wurtzite BeO in P63mc, -0.75% biaxial strain in the (11-20) plane / PBEsol on HSE06 bands + spin-orbit coupling / isotropic average of the electron mobility at room temperature: 438.6 cm²/Vs / average electron mobility in the strained plane at room temperature: 435.9 cm²/Vs / μe at room temperature (⊥ strained plane): 444.1 cm²/Vs
BeHgS₂ in P4̄m2, uniaxial strain ε = -0.75% along [001] / PBEsol on HSE06 bands + spin-orbit coupling / isotropic average of the electron mobility at room temperature: 204.5 cm²/Vs / electron mobility parallel to the applied stress at room temperature: 223.7 cm²/Vs / electron mobility μe at room temperature averaged over directions normal to the stress axis: 194.8 cm²/Vs / μh (300 K, directional average): 31.54 cm²/Vs / 300 K mobility of holes in the loading direction: 39.26 cm²/Vs / average μh normal to the stress axis at room temperature: 27.68 cm²/Vs
YAgS₂ in P3m1 / PBEsol on HSE06 bands + spin-orbit coupling / isotropic average of the electron mobility at room temperature: 16.80 cm²/Vs / basal-plane electron mobility at room temperature: 19.44 cm²/Vs / μe along c at room temperature: 11.52 cm²/Vs / μh (300 K, directional average): 14.15 cm²/Vs / 300 K ab-plane hole mobility μh: 8.946 cm²/Vs / hole mobility parallel to c at room temperature: 24.56 cm²/Vs
ScGaAlN₃ in Imm2, -2% (001) biaxial strain / PBEsol on HSE06 bands + spin-orbit coupling / isotropic average of the electron mobility at room temperature: 204.0 cm²/Vs / average electron mobility in the strained plane at room temperature: 143.4 cm²/Vs / μe at room temperature (⊥ strained plane): 325.1 cm²/Vs / μh (300 K, directional average): 132.3 cm²/Vs / in-plane averaged hole mobility μh (strained plane, T = 300 K): 152.5 cm²/Vs / μp normal to the strained plane at room temperature: 91.92 cm²/Vs